{"formula": "GeHgLi2Se4", "sg": "I-42m", "xc": "r2SCAN+rVV10", "bulk modulus K [GPa]": 39}
{"formula": "CsBiCdTe3", "sg": "Cmcm", "xc": "r2SCAN+rVV10", "bulk modulus K [GPa]": 21}